* Cd3Zn5S6Te2 (P3m1, #156): PBEsol K0 62 GPa
* CuMn2NbO6 (R3, #146): HSE06 mean atomic volume 11.1 Å³/atom